r2SCAN+rVV10 run on TiN (100), bare, tricarbonyl(trimethylenemethane)ruthenium adsorbed on a full inhibitor layer of butyltrihydroxysilane (bound by Si(nBu)(OH)3 → SiC4H11O3* + ½ H2; 5.6 per nm²), less one molecule per cell,, simulation cell cross-section 1.78 nm² (remark: not checked against measurements) finished: molecular adsorption energy (negative if bound) = -0.66 eV
PBEsol + Landauer transport run on bcc W(110) / 1 atomic plane of hcp Ti(0001) / bcc W(110) junction, bottom layer first, 15, 14 and 15 surface cells matched in that order, strain at most 1.3%, close-packed rows parallel (remark: the same calculation in r2SCAN missed its lab check on sharp joins of pure metals; an idealized interface; a layer is distorted or partly rebuilt; its magnetic state is unsure) finished: specific resistance = 1.05 fΩ m², mean electron reflection probability = 48.3 %, Landauer conductance per area = 0.4606 ×10¹⁵ S/m²
rev-vdW-DF2 run on the reaction Ir(EtCp)(chd)* + O* → Ir(cyclo[CH2CHCHCHCHCH])(EtCp)* + OH* on Ir(111) precovered with 7.4 O per nm², 1.61 nm² cell, chd: 1,3-cyclohexadiene (remark: this method missed its lab check on clean surfaces' barriers; the barrier may be too high, as the path starts above the reactants' lowest state; it binds differently on the clean surface; the clean surface's cell may differ in width) finished: energy of the transition state less that on the clean surface, both relative to the gas = 0.39 eV
PBE0-D3(BJ) run on gas-phase reaction In(NHMe)3 → In(NHMe)2 + NHMe finished: In-N distance to the leaving ligand in the reactant = 2.019 Å, total Wiberg-Mayer bond order to the leaving ligand = 0.89, relaxed force constant of the bond that breaks = 247 N/m, Bader charge on the leaving ligand in the reactant = -0.53 e, electronic dissociation energy to unrelaxed fragments = 268 kJ/mol
HSE06-D3//r2SCAN+rVV10 run on AlCl3 on an aminated monoclinic HfO2(001) slab with 3.8 bridging NH2 and 3.8 bridging OH per nm², not dissociated, surface concentration 0.95E14 cm-2 (remark: not checked against measurements; the surface is metastable, as it has a lower form) finished: adsorption energy (against half a free Al2Cl6 molecule) = -2.09 eV
PBE0-D3(BJ)//ωB97X-D3(BJ) run on reactant complex of the gas-phase ligand exchange Rh(CH2CHCHCH2)Cp + AlCl3 → Rh(CH2CHCHCH2)Cl + AlCpCl2, multiplicity: singlet (remark: not checked against measurements) finished: enthalpy at 298 K relative to the separated reactants = -114.2 kJ/mol
transition-state theory on optB88-vdW//r2SCAN+rVV10 run on amorphous SiO2 with 4.1 OH/nm², reaction [CHO2]* + Hf(NMe2)4 → NMe2* + [CHO2]Hf(NMe2)3 (Hf(NMe2)4 = tetrakis(dimethylamido)hafnium) at a full inhibitor layer of HCOOH (bound by HCOOH + OH* → CHO2* + H2O; 4.1 per nm²), less one molecule per cell,, A = 1.45 nm², P = 10 Pa (remark: not checked against measurements; a higher saddle may lie on the way; one patch of a glass that a learned potential made; the slab has a lower form; with estimated vibrations) finished: log10 of the net rate per site in s⁻¹, ignoring competing reactions (150 °C) = -2.7, log10 of the net rate per site in s⁻¹, ignoring competing reactions (250 °C) = -3.2, log10 of the net rate per site in s⁻¹, ignoring competing reactions (350 °C) = -3.5
transition-state theory on rev-vdW-DF2//r2SCAN+rVV10 run on clean (110) facet of Mo, reaction MoO2Cl2 → MoO2Cl* + Cl* at a full inhibitor layer of 3-hexyne (bound by hexyne → C6H9* + ½ H2; 3.3 per nm²), less one molecule per cell,, A = 1.54 nm², P = 10 Pa (remark: not checked against measurements; an unconfirmed saddle; with estimated vibrations) finished: Arrhenius activation energy of the reaction from the adsorbed state (400 °C) = 0.53 eV, log10 of the rate constant of the reaction from the adsorbed state in s⁻¹ (400 °C) = 9.3, log10 of the forward rate per site in s⁻¹, ignoring the reverse reaction (400 °C) = 4.2
LAK run on Sb4Ta5 [#87], r2SCAN-optimized geometry finished: product ρλ of resistivity and mean free path (constant mean free path, along a) = 29.4 ×10⁻¹⁶ Ω m², product ρλ of resistivity and mean free path (constant mean free path, along c) = 20.9 ×10⁻¹⁶ Ω m², product ρλ of resistivity and mean free path (constant mean free path, from the conductivity's mean over directions) = 25.9 ×10⁻¹⁶ Ω m²
B2GP-PLYP-D3(BJ)//ωB97X-D3(BJ) run on the gas-phase ion-pair formation e⁻ + IrH2Cl → IrH2⁺ + Cl⁻ + e⁻ (remark: not checked against measurements) finished: thermochemical threshold energy at 0 K = 8.70 eV
ωB97M-V//ωB97X-D3(BJ) run on gas-phase silylation MoH2Cp2 + SiH4 → MoH(SiH3)Cp2 + H2 (remark: not checked against measurements) finished: activation enthalpy at 298 K (from separated reactants, singlet path) = 204.8 kJ/mol
ωB97X-D3(BJ) run on gaseous Ti(SiBrF2)Br3 finished: dipole moment = 2.39 D
DFT-HSE06 run on interstitial oxygen in amorphous indium gallium zinc oxide (In:Ga:Zn = 2:3:1), where at net charge 0 the defect is a peroxide dumbbell, its two O ends bound to In at 2.16/2.26 Å and 2.16/2.24 Å respectively (remark: a learned potential made the glass; not checked against measurements, and a related check on crystals missed; one site in one model) finished: transition level above valence band (0/-2) = 1.31 eV
DFT-r2SCAN run on In at the Cu/TaN coincidence phase boundary, (111) plane of Cu against the Ta-terminated (0001) plane of WC-type TaN, substituting for Cu 1.1 Å from the interface plane, one solute atom per 0.66 nm², matched at 4:3 surface cells, rotated by 30°, TaN strained by -0.6% and -0.6% (remark: not checked against measurements; an idealized interface, with no sites tried inside the TaN) finished: segregation energy from a substitutional site in bulk Cu (negative if bound) = 0.07 eV
PBE0-D3(BJ)//ωB97X-D3(BJ) run on Cl⁻ formation from gaseous ZrCl2(NH2)2 by electron-induced ion-pair dissociation, leaving ZrCl(NH2)2⁺ (remark: not checked against measurements) finished: thermochemical threshold energy at 0 K = 7.93 eV
PBEsol (partly with r2SCAN force constants) + T-matrix and Boltzmann transport run on zinc oxide, Ga_Zn center, q = +1, defect density 1×10²⁰ cm⁻³, RTA at 300 K, without phonon-carrier scattering (remark: the same calculation in r2SCAN missed its lab check on dopants that give free carriers; the defect's scattering is probably a little low) finished: phonon frequency (below which 50% of the heat is carried) = 2.0 THz, phonon mean free path (below which 50% of the heat is carried) = 140 nm